Within rev-vdW-DF2, the dissociation of adsorbed CH3CH(CH3)OH into adsorbed CH3C(CH3)OH and H on CH2CHCH2-precovered Rh(111) (3.0 CH2CHCH2 per nm²) (1.01 nm² cell) (remark: this method missed its lab check on clean surfaces' barriers; it binds differently on the clean surface) is found to have a TS energy shift, covered minus clean surface, gas-referenced of 0.44 eV.
the reaction MoF5* → MoF4* + F* on Mo(110) precovered with 3.6 C2H5 per nm² (1.12 nm² cell) was studied in r2SCAN+rVV10//rev-vdW-DF2 (remark: the same calculation in rev-vdW-DF2 missed its lab check on clean surfaces' barriers; the clean surface's value is doubtful), where its TS energy shift, covered minus clean surface, gas-referenced equals -0.12 eV.